Crystal, Space group, System, Functional, Result
α-Al2O3, No. 167, "substitutional chlorine on the oxygen site next to substitutional carbon on the aluminum site (Cl_O–C_Al), q = +1, S = 1/2, approximately C1 symmetry", DD-PBE0 on HSE06 geometries, net spin magnetization summed over all Al sites 0.04 electrons; net spin magnetization summed over all C sites 0.70 electrons; net spin magnetization summed over all Cl sites 0.05 electrons; net spin magnetization summed over all O sites 0.21 electrons
wurtzite AlN, P63mc, "Si on Al's site next to Ti on Al's site, charge +1, spin 1/2, about C1 symmetry", DD-PBE0 on HSE06 geometries, net spin magnetization summed over all Al sites 0.04 electrons; net spin magnetization summed over all N sites 0.08 electrons; net spin magnetization summed over all Si sites 0.01 electrons; net spin magnetization summed over all Ti sites 0.87 electrons